| Compound | Space group | measured | Theory | Remark | Mean high-frequency relative permittivity | Directionally averaged long-wavelength refractive index |
|---|---|---|---|---|---|---|
| wurtzite ZnTe | P63mc | ZnTe (F-43m): electronic permittivity = 7.28 (300 K); ZnTe (zincblende, F-43m): refractive index = 2.7 (300 K) | DFT-PBEsol | doubtful | 8.797 | 2.966 |